{"compound": "InGaZnO₄ in the amorphous phase", "system": "Zn atom (bonded to 6 O; to 5 O without the defect; 3.24 Å from the defect) at an O vacancy (charge 0; the missing O was bonded to 1 In, 1 Ga and 2 Zn; nearest metals Ga at 1.7 Å, Zn at 1.8 Å, Zn at 2.3 Å, In at 2.4 Å and Zn at 3.2 Å)", "method": "LAK on r2SCAN geometries", "remark": "such values missed their lab check; a learned potential made the glass", "quadrupole coupling C_Q of ⁶⁷Zn [MHz]": -5.5}
{"compound": "zincblende SiC", "system": "Ca_{Si}, charge state +1, 3 unpaired electrons, free-carrier scattering neglected", "method": "PBEsol (partly with r2SCAN force constants) + T-matrix and Boltzmann transport", "remark": "the same calculation in r2SCAN missed its lab check on dopants that give free carriers; the defect's scattering is probably a little low; leaves out scattering by the defect's spin or reorientation; may not be converged in the phonon mesh; rough, as it's largely extrapolated to long waves; from a small supercell, whose images affect the defect strongly", "lattice thermal conductivity at 300 K (1e21 defects/cm³) [W/(m K)]": 55.3}
{"compound": "bare Mo(110) versus amorphous Si2N2O with 1.7 NH2, 3.4 OH and 3.4 NH per nm²", "system": "initial uptake of MoOCl4 with no inhibitor, precursor gas at 10 Pa", "method": "transition-state theory on optB88-vdW//r2SCAN+rVV10 (no better than guessing on published processes)", "remark": "r2SCAN+rVV10 missed its lab check on sticking probabilities; first steps on ideal surfaces, not a film's selectivity; one patch of a glass that a learned potential made; the slab has a lower form; this approach missed its lab check on selectivity; uptake on Mo(110) may be too high", "log10 of the uptake rate on Mo(110) over that on Si2N2O (250 °C)": 0.0, "log10 of the uptake rate on Mo(110) over that on Si2N2O (400 °C)": 0.2, "log10 of the uptake rate on Mo(110) over that on Si2N2O (550 °C)": 0.8}
{"compound": "gas-phase dissociative electron attachment e⁻ + ZnMeI → ZnI⁻ + CH3", "method": "B2GP-PLYP-D3(BJ)//ωB97X-D3(BJ)", "remark": "not checked against measurements", "thermochemical threshold energy at 0 K [eV]": 0.71}
{"compound": "wurtzite AlN doped with 41.7% Sc on the cation sites", "system": "(0001)-oriented film at +2% epitaxial strain, biaxial, one Al₂₈Sc₂₀N₄₈ special quasirandom structure, uniform switching through the hexagonal layered (h-BN-type) phase", "method": "r2SCAN+rVV10", "spontaneous polarization (half the charge switched along c) [μC/cm²]": 82.7, "mean travel of the anions relative to the cations [Å]": 0.775, "effective charge of an anion over its travel [e]": -3.15}
{"compound": "gaseous [Sn(OEt)2]2", "method": "PBE0-D3(BJ)", "dipole moment [D]": 0.20, "HOMO energy [eV]": -6.64, "theoretical HOMO-LUMO gap [eV]": 5.24, "zero-point energy [kJ/mol]": 736.1, "standard entropy at 298 K [J/(mol K)]": 655, "harmonic wavenumber of the strongest infrared band [cm-1]": 1091}
{"compound": "the gas-phase dissociative ionization e⁻ + HOCO → CO⁺ + OH + 2 e⁻", "system": "parent molecule: hydroxyformyl radical", "method": "r2SCAN-D4//ωB97X-D3(BJ)", "remark": "not checked against measurements", "thermochemical threshold energy at 0 K [eV]": 15.25}
{"compound": "the gas-phase reaction TeH(NHMe) → TeH2 + HN=CH2", "method": "PBE0-D3(BJ)", "remark": "not checked against measurements", "reaction enthalpy at 298 K [kJ/mol]": 63.0, "reaction entropy at 298 K and 1 bar [J/(mol K)]": 146}
{"compound": "formation of cyclo[CCHCHCHCH]* and H* from a chemisorbed Cp ligand on Co(0001)", "method": "optB88-vdW//rev-vdW-DF2", "remark": "not checked against measurements", "reaction energy (each species adsorbed separately) [eV]": 0.66}
{"compound": "S adatom on a freestanding GaS monolayer", "method": "dielectric-dependent range-separated hybrid r2SCAN", "remark": "the defect holds the carrier little better than the perfect sheet does; the same atoms are lower as another defect; such values missed their lab check", "transition level above valence band (-1/-2) [eV]": 4.34, "transition level below conduction band (-1/-2) [eV]": -0.05, "transition level relative to the vacuum level (-1/-2) [eV]": -3.00}
{"compound": "bare anatase TiO2(101)", "system": "ordered monolayer of the thiol C8H18S (R-SH → RS* + H*, R = octyl, H* on a surface anion), 3.45 molecules per nm², 2 per cell", "method": "r2SCAN+rVV10 on rev-vdW-DF2 geometries", "remark": "not checked against measurements; protons moved, so the layer isn't quite the equation's product", "reaction energy per molecule (from the uncoated surface and the gas, negative if favourable) [eV]": -1.41}
{"compound": "surface decomposition of CH₃CHC* to CH₂CHC* + H* on the Si termination of TiSi₂(111) in the C54 phase", "method": "rev-vdW-DF2", "remark": "this method missed its lab check", "activation barrier from the adsorbed reactant [eV]": 1.26}
{"compound": "hexagonal La₂O₃", "system": "diffusion of interstitial hydrogen, path: the lowest for long-range travel within one plane, charge -1", "method": "DFT-HSE06", "remark": "not checked against measurements", "lowest principal value of the saddle's elastic dipole less the ground state's orientation average (positive if it expands the crystal) [eV]": -1.2, "middle principal value of the saddle's elastic dipole less the ground state's orientation average (positive if it expands the crystal) [eV]": 9.1, "highest principal value of the saddle's elastic dipole less the ground state's orientation average (positive if it expands the crystal) [eV]": 11.7}
{"compound": "LaGaBi₂", "space_group": "No. 191", "system": "at the r2SCAN equilibrium geometry", "method": "r2SCAN + Boltzmann transport with a constant mean free path", "remark": "not checked against measurements; without dispersion, so weakly bound layers or chains may lie too far apart", "transverse orbital magnetoresistance Δρ/ρ (averaged over three axes, with field times mean free path at 100 T nm) [%]": 11, "transverse orbital magnetoresistance Δρ/ρ (averaged over three axes, with field times mean free path at 1000 T nm) [%]": 190, "longitudinal orbital magnetoresistance Δρ/ρ (averaged over three axes, with field times mean free path at 100 T nm) [%]": 6.0, "longitudinal orbital magnetoresistance Δρ/ρ (averaged over three axes, with field times mean free path at 1000 T nm) [%]": 65}
{"compound": "α-cristobalite SiO₂(101) surface with a single-silanol density of 4.9 nm⁻²", "system": "MoO2Cl2 adsorbed on a full inhibitor layer of (dimethylamino)trimethylsilane (bound by SiMe3(NMe2) + H* → SiC3H9* + C2H7N; 2.5 per nm²), less one molecule per cell,, surface cell area 1.63 nm²", "method": "transition-state theory on optB88-vdW//r2SCAN+rVV10", "remark": "not checked against measurements; with estimated vibrations", "Arrhenius activation energy of molecular desorption (400 °C) [eV]": 0.80, "log10 of the rate constant of molecular desorption in s⁻¹ (250 °C)": 10.4, "log10 of the rate constant of molecular desorption in s⁻¹ (400 °C)": 12.1, "log10 of the rate constant of molecular desorption in s⁻¹ (550 °C)": 13.2}
{"compound": "Al₀.₂₅Ga₀.₇₅N(0001) with an overlayer of Al₂O₃", "system": "O atom (bonded to 3 Al at 1.71 to 1.87 Å; 2.7 Å from the defect's centre; 5.2 Å into the amorphous Al2O3 from the interface at the Ga face (0001) of Al0.25Ga0.75N) at an O vacancy (charge +1; spin moment 1 μB; 3.2 Å into the amorphous Al2O3 from the interface at the N face (000-1) of Al0.25Ga0.75N) in a stack", "method": "HSE06 ΔSCF", "remark": "atoms' shifts narrowly missed their lab check; one small model of the interface; the glass has partly ordered; the mean of any spin-split line", "core-level O 1s binding-energy shift (relative to the same atom without the defect) [eV]": 0.69}